First-principles data

formula; space group; system; theory; remark; smallest-magnitude principal value of the ²⁷Al hyperfine tensor [MHz]; principal ²⁷Al hyperfine coupling of second-largest magnitude [MHz]; largest-magnitude principal component of A(²⁷Al) [MHz]
2H-AlN; -; nearest-neighbor Li(Al)–Ca(Al) pair, charge 0, spin 1/2, about C1 symmetry, nucleus: Al with 4 N at 1.84 to 1.96 Å, 2.79 Å from the atom with the most spin; HSE06; the isotropic part lacks core polarization; -2.23; -8.02; -8.59
α-Al2O3; No. 167; Os(Al), charge -2, spin 1/2, about C1 symmetry, nucleus: Al with 6 O at 1.74 to 2.05 Å, 3.53 Å from the atom with the most spin; HSE06; "this charge is never the stable one; the isotropic part lacks core polarization"; 5.21; 5.94; 8.08